NbMoCN [P3m1] by DFT-PBE => lattice parameter along the a axis 2.932 angstrom, c lattice constant 5.782 angstrom